[GGA-PBEsol] Ga3Co in P42/mnm, tetragonal: elastic stiffness c33 = 158.8 GPa, elastic stiffness c44 = 82.67 GPa, ν_VRH = 0.238, longitudinal wave speed cL in a polycrystal = 5.384 km s⁻¹, S-wave velocity of the polycrystalline material = 3.158 km s⁻¹, elastic Debye temperature θD = 421.5 K
[HISS] WTaB in P4/mbm, tetragonal: elastic stiffness c33 = 558.3 GPa, elastic stiffness c44 = 208.9 GPa, ν_VRH = 0.225, longitudinal wave speed cL in a polycrystal = 6.085 km s⁻¹, S-wave velocity of the polycrystalline material = 3.626 km s⁻¹, elastic Debye temperature θD = 511.1 K
[WC] LiAg2SbS4 in I-42m, tetragonal: elastic stiffness c33 = 64.33 GPa, elastic stiffness c44 = 16.80 GPa, ν_VRH = 0.399, longitudinal wave speed cL in a polycrystal = 3.689 km s⁻¹, S-wave velocity of the polycrystalline material = 1.514 km s⁻¹, elastic Debye temperature θD = 179.0 K
[GGA-PBEsol] La5As4Bi in I4/mmm, tetragonal: elastic stiffness c33 = 161.9 GPa, elastic stiffness c44 = 24.98 GPa, ν_VRH = 0.257, longitudinal wave speed cL in a polycrystal = 4.194 km s⁻¹, S-wave velocity of the polycrystalline material = 2.398 km s⁻¹, elastic Debye temperature θD = 255.7 K
[r²SCAN] moissanite-6H (SiC): elastic stiffness c33 = 575.5 GPa, elastic stiffness c44 = 174.6 GPa, ν_VRH = 0.157, Vickers hardness (empirical model) = 30.61 GPa, longitudinal wave speed cL in a polycrystal = 12.43 km s⁻¹, S-wave velocity of the polycrystalline material = 7.932 km s⁻¹ [experiment: C33 = 564 GPa (6H, 300 K, ultrasonic resonance), C44 = 168 GPa (6H, 70 to 300 K), Poisson's ratio = 0.17 (6H), Knoop hardness = 2480 kgf/mm² (6H), longitudinal speed of sound = 13300 m/s (6H, 300 K, ultrasonic resonance); SiC (phase not stated): transverse speed of sound = 7640 m/s (ceramic, density 3.1 g/cm3, acoustic microscopy pulse echo)]
[HISS] In2AuNi5 in I4/mmm, tetragonal (remark: doubtful): elastic stiffness c33 = 154.4 GPa, elastic stiffness c44 = 74.16 GPa, ν_VRH = 0.311, longitudinal wave speed cL in a polycrystal = 4.176 km s⁻¹, S-wave velocity of the polycrystalline material = 2.189 km s⁻¹, elastic Debye temperature θD = 296.1 K
[r²SCAN] LaPd6Bi in P4/mmm: elastic stiffness c33 = 173.1 GPa, elastic stiffness c44 = 52.81 GPa, ν_VRH = 0.349, longitudinal wave speed cL in a polycrystal = 4.050 km s⁻¹, S-wave velocity of the polycrystalline material = 1.950 km s⁻¹, elastic Debye temperature θD = 249.3 K
[r²SCAN] Bi2NiRuZr2 in I-42d, tetragonal: elastic stiffness c33 = 220.3 GPa, elastic stiffness c44 = 54.80 GPa, ν_VRH = 0.294, longitudinal wave speed cL in a polycrystal = 4.564 km s⁻¹, S-wave velocity of the polycrystalline material = 2.466 km s⁻¹, elastic Debye temperature θD = 296.4 K
[GGA-PBEsol] Mg4As2N in I4/mmm, tetragonal: elastic stiffness c33 = 145.2 GPa, elastic stiffness c44 = 16.32 GPa, ν_VRH = 0.331, longitudinal wave speed cL in a polycrystal = 5.635 km s⁻¹, S-wave velocity of the polycrystalline material = 2.833 km s⁻¹, elastic Debye temperature θD = 369.5 K
[GGA-PBEsol] AlZnRh4Sc2 in R-3m, rhombohedral, on the lattice of Sc2Rh4ZnSn: elastic stiffness c33 = 232.7 GPa, elastic stiffness c44 = 65.81 GPa, ν_VRH = 0.294, longitudinal wave speed cL in a polycrystal = 5.329 km s⁻¹, S-wave velocity of the polycrystalline material = 2.878 km s⁻¹, elastic Debye temperature θD = 385.6 K
[GGA-PBEsol] Pd4W in R-3m, rhombohedral: elastic stiffness c33 = 396.9 GPa, elastic stiffness c44 = 68.68 GPa, ν_VRH = 0.395, longitudinal wave speed cL in a polycrystal = 4.612 km s⁻¹, S-wave velocity of the polycrystalline material = 1.919 km s⁻¹, elastic Debye temperature θD = 263.6 K
[GGA-PBEsol] K3TeO3F3 in R3, rhombohedral: elastic stiffness c33 = 36.81 GPa, elastic stiffness c44 = 19.83 GPa, ν_VRH = 0.292, longitudinal wave speed cL in a polycrystal = 4.093 km s⁻¹, S-wave velocity of the polycrystalline material = 2.220 km s⁻¹, elastic Debye temperature θD = 285.5 K
[r2SCAN+D3(BJ)] Ag2ZrCl6 in R-3: elastic stiffness c33 = 35.10 GPa, elastic stiffness c44 = 7.75 GPa, ν_VRH = 0.359, longitudinal wave speed cL in a polycrystal = 2.893 km s⁻¹, S-wave velocity of the polycrystalline material = 1.356 km s⁻¹, elastic Debye temperature θD = 157.2 K
[vdW-DF-C09] CdBa2O3 in I4/mmm, tetragonal: elastic stiffness c33 = 135.7 GPa, elastic stiffness c44 = 25.38 GPa, ν_VRH = 0.301, longitudinal wave speed cL in a polycrystal = 4.325 km s⁻¹, S-wave velocity of the polycrystalline material = 2.305 km s⁻¹, elastic Debye temperature θD = 290.5 K
[GGA-PBEsol] Ta2PdSb3 in P-4m2, on the lattice of Hf2PdSb3: elastic stiffness c33 = 182.3 GPa, elastic stiffness c44 = 45.65 GPa, ν_VRH = 0.292, longitudinal wave speed cL in a polycrystal = 3.919 km s⁻¹, S-wave velocity of the polycrystalline material = 2.123 km s⁻¹, elastic Debye temperature θD = 253.7 K
[DFT-LDA] SrKSb in P63/mmc, hexagonal: elastic stiffness c33 = 54.71 GPa, elastic stiffness c44 = 22.24 GPa, ν_VRH = 0.234, longitudinal wave speed cL in a polycrystal = 3.682 km s⁻¹, S-wave velocity of the polycrystalline material = 2.169 km s⁻¹, elastic Debye temperature θD = 224.2 K
[GGA-PBEsol] Os2LuGe2 in I4/mmm, tetragonal: elastic stiffness c33 = 260.2 GPa, elastic stiffness c44 = 58.35 GPa, ν_VRH = 0.346, longitudinal wave speed cL in a polycrystal = 4.269 km s⁻¹, S-wave velocity of the polycrystalline material = 2.072 km s⁻¹, elastic Debye temperature θD = 268.9 K
[HSE] Bi2CuK4Rb in R-3m, rhombohedral: elastic stiffness c33 = 34.62 GPa, elastic stiffness c44 = 0.48 GPa, ν_VRH = 0.375
[HSEsol] Cu3Pt2 in I4/mmm, tetragonal: elastic stiffness c33 = 188.2 GPa, elastic stiffness c44 = 112.1 GPa, ν_VRH = 0.378, longitudinal wave speed cL in a polycrystal = 4.208 km s⁻¹, S-wave velocity of the polycrystalline material = 1.866 km s⁻¹, elastic Debye temperature θD = 267.9 K
[HSE] ZrTa2Sr3O9 in P-3m1, trigonal: elastic stiffness c33 = 266.1 GPa, elastic stiffness c44 = 116.0 GPa, ν_VRH = 0.309, longitudinal wave speed cL in a polycrystal = 6.494 km s⁻¹, S-wave velocity of the polycrystalline material = 3.415 km s⁻¹, elastic Debye temperature θD = 478.6 K
[HISS] Al5Ti4Ir in P4/mmm, tetragonal: elastic stiffness c33 = 200.7 GPa, elastic stiffness c44 = 133.8 GPa, ν_VRH = 0.212, longitudinal wave speed cL in a polycrystal = 7.017 km s⁻¹, S-wave velocity of the polycrystalline material = 4.244 km s⁻¹, elastic Debye temperature θD = 559.5 K
[HSE] Ru4WV5 in P4/mmm, tetragonal: elastic stiffness c33 = 389.8 GPa, elastic stiffness c44 = 102.5 GPa, ν_VRH = 0.346, longitudinal wave speed cL in a polycrystal = 6.272 km s⁻¹, S-wave velocity of the polycrystalline material = 3.039 km s⁻¹, elastic Debye temperature θD = 428.6 K
[GGA-PBEsol] Al2CoIr2MnTi2 in P-4m2, tetragonal: elastic stiffness c33 = 349.3 GPa, elastic stiffness c44 = 130.4 GPa, highest spin moment of any atom = 0.310 μ_B, ν_VRH = 0.276, longitudinal wave speed cL in a polycrystal = 6.075 km s⁻¹, S-wave velocity of the polycrystalline material = 3.381 km s⁻¹
[GGA-PBEsol] NbHf2Ge2 in P4/mbm, tetragonal: elastic stiffness c33 = 239.4 GPa, elastic stiffness c44 = 120.4 GPa, ν_VRH = 0.234, longitudinal wave speed cL in a polycrystal = 5.163 km s⁻¹, S-wave velocity of the polycrystalline material = 3.043 km s⁻¹, elastic Debye temperature θD = 385.7 K
[GGA-PBEsol] MoTiGaC in P-3m1: elastic stiffness c33 = 305.0 GPa, elastic stiffness c44 = 140.8 GPa, ν_VRH = 0.223, longitudinal wave speed cL in a polycrystal = 6.941 km s⁻¹, S-wave velocity of the polycrystalline material = 4.143 km s⁻¹, elastic Debye temperature θD = 578.8 K
[r²SCAN] Bi2Hf6As in P-62m, hexagonal, on the lattice of Hf6Sb2As: elastic stiffness c33 = 191.3 GPa, elastic stiffness c44 = 71.99 GPa, ν_VRH = 0.330, longitudinal wave speed cL in a polycrystal = 3.929 km s⁻¹, S-wave velocity of the polycrystalline material = 1.977 km s⁻¹, elastic Debye temperature θD = 239.8 K
[r²SCAN] PdRh4Si2 in R-3m, rhombohedral: elastic stiffness c33 = 176.0 GPa, elastic stiffness c44 = 99.03 GPa, ν_VRH = 0.389, longitudinal wave speed cL in a polycrystal = 5.182 km s⁻¹, S-wave velocity of the polycrystalline material = 2.206 km s⁻¹, elastic Debye temperature θD = 307.1 K
[GGA-PBEsol] InYOS2 in P4/nmm, tetragonal: elastic stiffness c33 = 138.7 GPa, elastic stiffness c44 = 25.70 GPa, ν_VRH = 0.299, longitudinal wave speed cL in a polycrystal = 5.208 km s⁻¹, S-wave velocity of the polycrystalline material = 2.786 km s⁻¹, elastic Debye temperature θD = 348.4 K
[r²SCAN] RbLiHgTe2 in I-4m2, on the lattice of CsLiHgTe2: elastic stiffness c33 = 24.97 GPa, elastic stiffness c44 = 4.46 GPa, ν_VRH = 0.280, longitudinal wave speed cL in a polycrystal = 2.191 km s⁻¹, S-wave velocity of the polycrystalline material = 1.211 km s⁻¹, elastic Debye temperature θD = 123.6 K
[r²SCAN] CaBaPCl in R3m, rhombohedral: elastic stiffness c33 = 48.31 GPa, elastic stiffness c44 = 15.05 GPa, ν_VRH = 0.290, longitudinal wave speed cL in a polycrystal = 4.053 km s⁻¹, S-wave velocity of the polycrystalline material = 2.204 km s⁻¹, elastic Debye temperature θD = 234.6 K
[GGA-PBEsol] ZnLaSb in P63/mmc, hexagonal: elastic stiffness c33 = 75.11 GPa, elastic stiffness c44 = 55.80 GPa, ν_VRH = 0.292, longitudinal wave speed cL in a polycrystal = 3.884 km s⁻¹, S-wave velocity of the polycrystalline material = 2.104 km s⁻¹, elastic Debye temperature θD = 239.6 K
[rVV10] Sc2SeTe2 in R-3m, rhombohedral: elastic stiffness c33 = 50.01 GPa, elastic stiffness c44 = 14.19 GPa, ν_VRH = 0.243